First-principles data

* amorphous Si30Ge28Se37Te5: r2SCAN with HSE06's shift (remark: a learned potential made the glass) refractive index at a wavelength of 1550 nm 3.202
* amorphous Si55N22H17O6 at 2.617 g/cm³: r2SCAN+rVV10 (remark: a learned potential made the glass; this method failed its lab check; its conductivities tend to be low) thermal conductivity (Allen-Feldman, 300 K) 0.810 W m-1 K-1, thermal diffusivity α at 300 K 0.408 mm²/s
* amorphous Hf54Mg38Sr8 oxynitride with 6% N: r2SCAN+rVV10 (remark: a learned potential made the glass) constant-volume specific heat (harmonic approximation, 500 K) 0.409 kJ/(kg K), constant-volume specific heat (harmonic approximation, 600 K) 0.422 kJ/(kg K)
* a-Ge$_{0.24}$Si$_{0.36}$Te$_{0.4}$: r2SCAN+rVV10 (remark: a learned potential made the glass; this method failed its lab check; its conductivities tend to be low) thermal conductivity at 600 K from Allen-Feldman theory 0.166 W m-1 K-1
* Co$_{0.75}$Ti$_{0.05}$B$_{0.2}$ amorphous alloy: r²SCAN (remark: a learned potential made the glass) constant-volume specific heat (harmonic approximation, 500 K) 0.483 kJ/(kg K), constant-volume specific heat (harmonic approximation, 600 K) 0.492 kJ/(kg K)
* a-Si$_{0.74}$Li$_{0.2}$Ca$_{0.06}$O$_{1.64}$: r2SCAN+rVV10 (remark: a learned potential made the glass; this method failed its lab check; its conductivities tend to be low) thermal conductivity at 100 K from Allen-Feldman theory 0.468 W m-1 K-1, thermal conductivity at 150 K from Allen-Feldman theory 0.646 W m-1 K-1, thermal conductivity at 200 K from Allen-Feldman theory 0.771 W m-1 K-1, thermal conductivity at 250 K from Allen-Feldman theory 0.860 W m-1 K-1, thermal conductivity at 400 K from Allen-Feldman theory 1.02 W m-1 K-1, thermal conductivity at 500 K from Allen-Feldman theory 1.08 W m-1 K-1
* a-Ti$_{0.71}$Zr$_{0.29}$O$_{2}$: r2SCAN+rVV10 (remark: a learned potential made the glass) electronic dielectric constant 5.30, relative permittivity ε$_{r}$ (static) 27.9
* a-Hf$_{0.87}$Ta$_{0.13}$O$_{2.065}$: r2SCAN+rVV10 (remark: a learned potential made the glass) electronic dielectric constant 4.34, relative permittivity ε$_{r}$ (static) 18.8